* β-O₂Te, hole-type charge carriers: HSE06 with spin–orbit coupling S (300 K, doping 1e+18 cm⁻³) 504 μV K⁻¹, S (300 K, doping 1e+19 cm⁻³) 308 μV K⁻¹, S (300 K, doping 1e+20 cm⁻³) 132 μV K⁻¹, S (300 K, doping 1e+21 cm⁻³) 33 μV K⁻¹
* GaLiO₈Rh₄ (F-43m, #216), conduction-band electrons: r²SCAN with spin–orbit coupling (remark: The undoped crystal's own electrons and holes change the coefficient by 10 μV/K or more up to 10¹⁸ per cm³ at 900 K, and the second set's often at heavier doping and lower temperature too. Those values hang on the gap, and on giving electrons and holes the same relaxation time. r2SCAN usually makes a gap too narrow. HSE06 gives these bands a gap of 2.67 eV) S (300 K, doping 1e+18 cm⁻³) -515 μV K⁻¹, S (300 K, doping 1e+19 cm⁻³) -319 μV K⁻¹, S (300 K, doping 1e+20 cm⁻³) -140 μV K⁻¹, S (300 K, doping 1e+21 cm⁻³) -38 μV K⁻¹